compound  system  functional  remark  hole capture barrier Eb (classical, CCD, initial charge state q = -1) [eV]
baddeleyite-type HfO₂  substitutional tin impurity at the hafnium site (Sn(Hf)), net spin moment: 0 μB for charge 0, 1 μB for charge -1  r²SCAN  one charge is never the lowest (negative U); the host also self-traps holes; such barriers missed their lab check, and real ones can be far lower  1.76